* orthorhombic YRuCu (Imma), (001) biaxial strain, ε = -2%: DFT-PBEsol (remark: without LO-TO splitting) ω_max(Γ) 279 1/cm
* orthorhombic CsYLuF7 (Amm2): DFT-r2SCAN (remark: without LO-TO splitting) ω_max(Γ) 497 1/cm
* rhombohedral CaMnSi2O6 (R-3): DFT-HSE06 (remark: without LO-TO splitting) ω_max(Γ) 1098 1/cm
* orthorhombic Na2CuBi (Cmcm): DFT-PBEsol (remark: without LO-TO splitting) ω_max(Γ) 223 1/cm